CH3 on CH3-precovered Ru(0001) (precoverage 5.9 nm⁻²), 1.02 nm² surface supercell by rev-vdW-DF2 → Bader charge on the adsorbate (net) -0.30 e, work-function difference between the surface with and without the adsorbate 0.24 eV, top harmonic vibrational frequency of the adsorbed species 3009 cm^-1
CH3O/Ir(111) with 1.9 EtCp nm⁻² preadsorbed, 1.61 nm² surface supercell by rev-vdW-DF2 → Bader charge on the adsorbate (net) -0.48 e, work-function difference between the surface with and without the adsorbate 0.08 eV, top harmonic vibrational frequency of the adsorbed species 2904 cm^-1
Ti(CH3CH(CH3)O)2 adsorbed on Si/Ti-terminated C54-TiSi2(131) (axes a < b < c) by rev-vdW-DF2 → Bader charge on the adsorbate (net) 0.11 e, ΔΦ_ads at an area of 1.11 nm² per adsorbate -1.19 eV, top harmonic vibrational frequency of the adsorbed species 3021 cm^-1
MgCp2 adsorbed on bare wurtzite ZnO(10-10), 0.75 intact molecules per nm² by r²SCAN+rVV10 (remark: partly dissociated, with a bond stretched by over 18%) → Bader charge on the adsorbate (net, positive for electron loss) 0.49 e, change in vacuum level on adsorption -0.67 eV
Si2H6 on the bare (111) surface of bixbyite In2O3, 0.56 intact molecules per nm² by r²SCAN+rVV10 (remark: at best metastable, as a reacted form is lower in r2SCAN+rVV10; some Bader basins are ill defined) → Bader charge on the adsorbate (net, positive for electron loss) 0.03 e
SiH2CH3 adsorbed on Co/Si-terminated CoSi(100) precovered with 3.4 CO per nm², 1.17 nm² cell by rev-vdW-DF2 → Bader charge on the adsorbate (net) 0.16 e, work-function difference between the surface with and without the adsorbate -0.29 eV, top harmonic vibrational frequency of the adsorbed species 3009 cm^-1
atomic C adsorbed on Al/Co-terminated CoAl(110) precovered with 3.3 I per nm², 0.91 nm² cell by rev-vdW-DF2 → Bader charge on the adsorbate (net) -1.63 e, work-function difference between the surface with and without the adsorbate -0.09 eV, top harmonic vibrational frequency of the adsorbed species 852 cm^-1
CO adsorption on SH- and H-covered Ge(100)-2×1, one SH and one H per dimer, all SH on the same side of the row, 0.78 intact molecules per nm² by r²SCAN+rVV10 → Bader charge on the adsorbate (net, positive for electron loss) -0.03 e, change in vacuum level on adsorption 0.01 eV
ethanethiol on the clean Nb(110) surface, 0.81 intact molecules per nm² by r²SCAN+rVV10 (remark: at best metastable, as a reacted form is lower in r2SCAN+rVV10) → Bader charge on the adsorbate (net, positive for electron loss) -0.35 e, ΔΦ_ads -0.78 eV
CH4 on clean Au(111), 0.86 intact molecules per nm² by r²SCAN+rVV10 (remark: the real surface's reconstruction is left out) → Bader charge on the adsorbate (net, positive for electron loss) -0.01 e, ΔΦ_ads -0.09 eV
SiH2Cl2 on δ-Ni2Si(100) in the b < a < c setting, Ni-terminated, precovered with Si (13.4 nm⁻²), 1.05 nm² surface supercell by rev-vdW-DF2 → Bader charge on the adsorbate (net) -0.05 e, work-function difference between the surface with and without the adsorbate 0.03 eV, top harmonic vibrational frequency of the adsorbed species 2210 cm^-1
CHF3 on the bare (111) surface of bixbyite Y2O3, 0.52 intact molecules per nm² by r²SCAN+rVV10 → Bader charge on the adsorbate (net, positive for electron loss) -0.04 e, change in vacuum level on adsorption -0.06 eV
single I atom bound to the Si-terminated tetragonal WSi2(112) slab already carrying 4.8 Cl adatoms per nm², 1.24 nm² surface supercell by rev-vdW-DF2 (remark: the surface itself rearranges; the layer rearranges into a higher form than its reference, and a lower one may exist) → Bader charge on the adsorbate (net) -0.41 e, work-function difference between the surface with and without the adsorbate -0.24 eV, top harmonic vibrational frequency of the adsorbed species 139 cm^-1